DFT results

BaAg2Ge2 (I4/mmm) was studied in BEEF-vdW, where its density of states within about 0.2 eV of the Fermi energy equals 0.385 states/eV per atom. InTi2S (R3m, #160) was studied in PBEsol, where its density of states within about 0.2 eV of the Fermi energy equals 0.778 states/eV per atom, its mean Fermi speed equals 2.611 10⁵ m/s, its modulus of rigidity (Hill average) equals 63.82 GPa, its Hill Young's modulus E_H equals 160.6 GPa, its c11 equals 182.4 GPa and its c12 equals 61.72 GPa.